Simulation summary

DFT-PBEsol run on pristine Ru(0001), band of the symmetric C-H stretch of CH3 bonded to Si (one mode per cell) at the reacting site after the step SiHMe3 → SiMe3* + H*, computational cell 1.0 nm² in area (remark: such values missed their lab check in r2SCAN+rVV10; the product may have lower forms) finished: harmonic wavenumber = 2939 1/cm
hybrid DFT (HSE06) run on V_Ga close to the coherent Al0.25Ga0.75N/GaN(0001) heterointerface, Al0.25Ga0.75N strained to GaN, 1.6 Å into Al0.25Ga0.75N from interface 1, Ga-face (0001) GaN against Al0.25Ga0.75N, site bonded to 4 N (remark: one site in one model) finished: net spin polarization N↑ − N↓ in charge state 0 = 3 μ_B, shortest N···N separation across the vacancy, charge state 0 = 3.44 angstrom, largest atomic Hirshfeld spin population, on N, charge state 0 = 0.62 μ_B
ωB97M-V//ωB97X-D3(BJ) run on gas-phase formation of Hf(OH)4 and CH3OH from Hf(CH3O)(OH)3 and H2O by protonolysis (remark: this method missed its lab check on transition metals' reaction enthalpies) finished: ΔH_rxn at 298 K = 7.5 kJ/mol, free enthalpy of reaction Δ_rG at 100 °C and 1 bar = 5.1 kJ/mol, free enthalpy of reaction Δ_rG at 200 °C and 1 bar = 3.4 kJ/mol, free enthalpy of reaction Δ_rG at 300 °C and 1 bar = 1.5 kJ/mol, free enthalpy of reaction Δ_rG at 400 °C and 1 bar = -0.6 kJ/mol
rev-vdW-DF2 run on CH3Br adsorbed on Al-terminated D023-ZrAl3(110) (remark: this method missed its lab check on binding energies) finished: harmonic ΔG_ads at 200 °C, 10 Pa = 0.63 eV, harmonic ΔG_ads at 300 °C, 10 Pa = 0.84 eV, harmonic ΔG_ads at 400 °C, 10 Pa = 1.04 eV
PBEsol on r2SCAN geometries run on ZrC (zirconium(IV) carbide) (Fm-3m, cubic), Au diffusion via vacancies, on the C sublattice, in a pair with one C vacancy (remark: not checked against measurements) finished: impurity–vacancy binding energy (positive if attractive) = 0.16 eV
DD-PBE0 on HSE06 geometries run on MgO (magnesium monoxide), Ga–F complex (Ga(Mg)–F(O)), charge +1, spin 1/2, about C4v symmetry, nucleus: Ga with 5 O at 1.94 to 2.15 Å, part of the defect and with the most spin (remark: this charge is never the stable one; the isotropic part lacks core polarization) finished: ⁶⁹Ga isotropic hyperfine coupling = 6420 MHz, axial hyperfine coupling constant b of ⁶⁹Ga (with A∥ = a + 2b) = 49.0 MHz
DFT (r2SCAN) run on monoclinic hafnium(IV) oxide (P21/c, monoclinic), H–Nb complex (H(i)–Nb(Hf)), charge -1, C1 symmetry, local vibrational mode: the 2nd highest of 3 finished: harmonic wavenumber = 1245 1/cm, harmonic wavenumber with deuterium substituted for the hydrogen atom of the defect = 907 1/cm
HISS run on 3C-SiC (F-43m), interstitial Si, net spin 1 μB at charge +1 and 0 μB at charge 0 (remark: one charge is never the lowest (negative U); such barriers missed their lab check, and real ones can be far lower) finished: classical thermal barrier for electron capture from the 1D configuration-coordinate model, starting charge state +1 = 0.28 eV, Marcus activation energy for electron capture by the defect in charge state +1 = 0.18 eV, Marcus barrier height for hole trapping at the defect with charge 0 = 1.73 eV
DFT (r2SCAN) run on a-GaZnO (Ga:Zn = 1:1), Ga atom (bonded to 3 O and 2 H; to 4 O without the defect; 1.87 Å from the defect) at an O vacancy holding two H (charge 0; as two H on metals; the missing O was bonded to 2 Ga and 1 Zn; nearest metals Ga at 1.8 Å, Ga at 1.9 Å, Zn at 2.4 Å, Zn at 2.6 Å and Ga at 3.4 Å) (remark: not checked against measurements; a learned potential made the glass; includes a lasting rearrangement of the glass; with the core hole its sign may differ) finished: initial-state Ga 1s binding energy relative to the average for gallium in the defect-free film = 0.34 eV, Ga 1s binding energy shift in the initial-state approximation, relative to the same atom without the defect = 0.51 eV
ωB97M-V//ωB97X-D3(BJ) run on reactant complex of the gas-phase ligand exchange Hf(N(CH3)2)4 + Al(CH3)3 → Hf(N(CH3)2)3(CH3) + Al(N(CH3)2)(CH3)2, S = 0 (remark: not checked against measurements) finished: ΔH_298 with respect to the isolated reactants = -123.7 kJ/mol
rev-vdW-DF2 run on clean silver (111) surface, ordered monolayer of the amine C12H27N (R-NH2 → RNH2*, R = dodecyl), 4.63 × 10¹⁴ molecules/cm², 1 per cell (remark: not checked against measurements) finished: energy change per molecule on reaction of the gas with the uncoated surface (negative if energy is released) = -1.37 eV, energy change per unit area on reaction of the gas with the uncoated surface (negative if energy is released) = -6.3 eV/nm², substrate workfunction (WF) before SAM deposition = 4.77 eV
DFT (r2SCAN) run on baddeleyite (zirconium(IV) oxide), Pb on the Zr site (Pb(Zr)), total spin moment of 0 μB in the 0 charge state and 1 μB in the -1 charge state (remark: one charge is never the lowest (negative U); the host also self-traps holes; such values missed their lab check) finished: emission FWHM at 0 K for hole capture in charge state -1 = 0.55 eV
DFT-PBEsol run on amorphous SiO2 with 4.1 OH per nm², band of the bend of OH bonded to Si (the lower in wavenumber of 2 such; 4 modes per cell) at the reacting site before the step O-H* + SiMe3Cl → O-SiMe3* + HCl, 1.5 nm² cell (remark: such values missed their lab check in r2SCAN+rVV10; one small patch, and a learned potential made the glass) finished: intensity-weighted band centre (harmonic) = 854 1/cm
r2SCAN + harmonic transition-state theory run on oxygen vacancy near the Al2O3/GaN(0001) interface, 2.9 Å into the amorphous Al2O3 from interface 2, the N face, (000-1), of GaN against Al2O3, total charge +1, reaction: H in the O vacancy → the vacancy + H on a nearby anion (remark: one path at one site in one model; the products have a lower arrangement; only H's modes are counted; no tunnelling; not checked against measurements) finished: k_r,H/k_r,D at 125 °C = 3.8, k_r,H/k_r,D at 400 °C = 2.4
HISS run on Si (elemental silicon), Si–Ge complex (Si(i)–Ge(Si)), net magnetization 1 μB (q = +1), 0 μB (q = 0), metastable geometry for q = +1 (remark: it has rearranged away from the named sites; one charge is never the lowest (negative U); such barriers missed their lab check, and real ones can be far lower) finished: Marcus activation energy for electron capture by the defect in charge state +1 = 0.30 eV, Marcus barrier height for hole trapping at the defect with charge 0 = 0.04 eV
DFT (r2SCAN) run on In2O3 with an amorphous structure, In atom (bonded to 5 O at 2.08 to 2.16 Å), defect-free quenched configuration #7 (remark: such values missed their lab check, which had only other elements; a learned potential made the glass) finished: indium-115 quadrupolar coupling C_Q = 170 MHz, quadrupole asymmetry parameter η = 0.83
DFT (r2SCAN) run on amorphous Ga-Zn oxide (Ga:Zn = 2:1), O atom (bonded to 2 Ga and 2 Zn; 2.98 Å from the defect) at an O vacancy holding one H (charge -1; as H on metal; the missing O was bonded to 3 Ga; nearest metals Ga at 1.2 Å, Ga at 1.8 Å, Ga at 2.8 Å, Ga at 2.9 Å and Zn at 3.5 Å) (remark: such values missed their lab check; a learned potential made the glass; metals trap two of the electrons) finished: electric quadrupole coupling constant C_Q of the O-17 nucleus = 2.10 MHz, quadrupole asymmetry parameter η = 0.75
TASK run on C on O's site with added H near the interface of amorphous Al2O3 on bixbyite In2O3(001), 0.4 Å into the amorphous Al2O3 from interface 1 (remark: one site in one model; one charge is only metastable; the passivant doesn't stay bonded at the defect; the defect moves or rebonds away from this site; includes a wider rearrangement of the stack; an unsure charge correction; the same calculation in HSE06 missed its lab check) finished: charge-transition level (+5/+4) above the valence band edge of bixbyite In2O3 = 2.93 eV
DFT-PBEsol run on IrAl3 (P63/mmc, hexagonal), Na3As-type crystal, [2-1-10] tensile test, cell otherwise free to relax (remark: the same calculation in r2SCAN missed its lab check; in r2SCAN an instability sets in before the peak) finished: ideal tensile strength (first maximum of the true stress) = 21.3 GPa
DFT-PBEsol run on RuAl (ruthenium monoaluminide) (Pm-3m, cubic), random distribution of P on the Al sublattice, c = 6.1/100 per lattice site, or 12% relative to Al sites only finished: smallest nearest-neighbour separation between phosphorus atoms = 3.06 angstrom, closest P···Al contact = 2.88 angstrom, closest P···Ru contact = 2.35 angstrom, smallest nearest-neighbour separation between aluminum atoms = 2.81 angstrom, closest Al···Ru contact = 2.47 angstrom, smallest nearest-neighbour separation between ruthenium atoms = 2.66 angstrom
rev-vdW-DF2//r2SCAN+rVV10 run on initially bare β-Si3N4(10-10), after adsorbing 1.5 H per nm², reaction H(g) → H(surface), 1.32 nm² cell (remark: not checked against measurements) finished: integral reaction energy at this coverage, averaged from zero coverage = -3.95 eV
HSE06 ΔSCF on r2SCAN+rVV10 geometries run on bare InAs (110) substrate, N atom (in NH2; bonded to 2 H, and to In of the surface) of the adsorbed product of the step NH3 → NH2* + H* (NH3 dissociates at a bond to H), θ = 0.64 nm⁻² (remark: not checked against measurements; the product may have lower forms) finished: shift in N 1s core ionisation energy relative to nitrogen attached to 3 H in NH3 gas = -4.12 eV
r2SCAN+rVV10 run on polar Pca2_1 HfO2(111) slab between the (0001) faces of two ruthenium electrodes shorted together, 10 cation planes thick, hcp Ru strained to fit the film, abrupt single-domain model, polarization counted from cubic fluorite, planes counted from the interface that the polarization points away from (remark: not checked against measurements) finished: out-of-plane polar displacement of cations relative to anions in cation layer 7 = 0.17 angstrom, out-of-plane polar displacement of cations relative to anions in cation layer 8 = 0.18 angstrom, out-of-plane polar displacement of cations relative to anions in cation layer 9 = 0.17 angstrom, out-of-plane polar displacement of cations relative to anions in cation layer 10 = 0.22 angstrom
r2SCAN+rVV10 run on Si22C22O33H66 supercell representing low-k OSG (SiCOH) with one terminal methyl per Si, one Cl2 molecule, at rest in the lowest-energy site of one cell, centered 2.2 Å from the nearest atom of the pristine glass, shortest contact Cl–O 2.58 Å (remark: the glass is a bond-switching model; for the intact gas, which may also react with the glass) finished: highest harmonic frequency of the guest (host atoms fixed) = 510 1/cm, ω_harm of the guest (2nd highest mode, fixed host) = 140 1/cm, harmonic wavenumber ν̃ of the 3rd highest guest mode in a rigid glass matrix = 130 1/cm, 4th highest harmonic frequency of the guest (host atoms fixed) = 110 1/cm, 5th highest harmonic frequency of the guest (host atoms fixed) = 80 1/cm, 6th highest harmonic frequency of the guest (host atoms fixed) = 70 1/cm
DFT (r2SCAN) run on amorphous oxide with a metal composition of In:Ga:Zn = 5:1:3, O atom (bonded to 3 In and 1 Zn at 2.00 to 2.22 Å), defect-free quenched configuration #6 (remark: such values missed their lab check; a learned potential made the glass) finished: electric quadrupole coupling constant C_Q of the O-17 nucleus = 4.60 MHz, quadrupole asymmetry parameter η = 0.73
HSE06 on r2SCAN geometries run on amorphous oxide with a metal composition of In:Ga:Zn = 1:3:2, O atom (bonded to 1 Ga and 3 Zn; 3.45 Å from the defect) at an O vacancy (charge +2; the missing O was bonded to 2 Ga and 1 Zn; nearest metals Ga at 2.0 Å, Zn at 2.2 Å, Ga at 2.2 Å, Ga at 2.9 Å and Ga at 2.9 Å) (remark: such values missed their lab check; a learned potential made the glass) finished: electric quadrupole coupling constant C_Q of the O-17 nucleus = 4.67 MHz
rev-vdW-DF2 run on Si2Cl6 adsorbed on (111)-oriented, Ni/Si-terminated NiSi after prior adsorption of 6.9 CO per nm², slab area 1.16 × 10⁻¹⁴ cm² per cell (remark: the surface itself rearranges) finished: total net Bader charge summed over the adsorbate atoms = 0.01 e, adsorbate-induced work function change = -0.28 eV, upper end of the adsorbate's harmonic vibrational spectrum = 599 1/cm
r2SCAN+rVV10 run on crystalline TiO2 (P42/mnm), etch reaction TiO2(s) + 4 CH3SH(g) → Ti(SCH3)4(g) + 2 H2O(g) finished: total reaction energy per atom removed = 2.43 eV
r2SCAN+rVV10 run on amorphous-phase CaMgSi2O6, reaction Mg-O + HF → Mg-F + H-O of one molecule with one Mg-O bond, at one 1.92 Å bond picked for a low transition state, with the attacked Mg bonded to 5 O, and the leaving O to 1 Si, 1 Mg and 1 Ca at angles of 119° and 131° to the bond (remark: a learned potential made the glass; other bonds change too; the molecule falls apart with no barrier; the attacked bond doesn't fully break) finished: change in zero-point energy on reaction (from the free molecule and the empty glass) = 0.10 eV
rev-vdW-DF2 run on bare Au(111), ordered monolayer of the sulfonic acid C10H5F17O3S (R-SO3H → RSO3* + ½ H2, R = 1H,1H,2H,2H-perfluorodecyl) (remark: this kind of calculation missed its lab check; without the herringbone reconstruction) finished: coverage Γ of lowest E per molecule (tested at 2.29, 2.75 and 3.43) = 3.43 molecules/nm²
r2SCAN-D4//ωB97X-D3(BJ) run on formation of Cu(C2H5)(acac) and Al(C2H5)2(acac) from Cu(acac)2 and Al(C2H5)3 by gas-phase ligand exchange, acac: acetylacetonate (remark: not checked against measurements) finished: ΔH_rxn at 298 K = -112.0 kJ/mol
ωB97M-V//ωB97X-D3(BJ) run on gas-phase oxidative addition of HBr to Mo(CO)5 to form MoHBr(CO)5 (remark: this method missed its lab check on transition metals' reaction enthalpies; the path may end in a higher isomer of the product) finished: ΔH_rxn at 298 K = -104.1 kJ/mol, free enthalpy of reaction Δ_rG at 100 °C and 1 bar = -53.0 kJ/mol, free enthalpy of reaction Δ_rG at 200 °C and 1 bar = -39.0 kJ/mol, free enthalpy of reaction Δ_rG at 300 °C and 1 bar = -25.0 kJ/mol, free enthalpy of reaction Δ_rG at 400 °C and 1 bar = -11.1 kJ/mol